Compound	Symmetry	System	expt.	Method	Result
auricupride (AuCu3)	-	-	a = 3.76 Å (Cu3Au type (L1_2))	r2SCAN meta-GGA	lattice constant a 3.738 Å; density 12.33 g/cm³; mean distance to the nearest neighbour 2.643 Å; shortest distance from Au to its first shell of neighbours 2.643 Å; longest distance from Au to its first shell of neighbours 2.643 Å
cubic perovskite BaRuO3	#221	pressure: 2 GPa	-	optB86b-vdW	calculated band gap 0.00 eV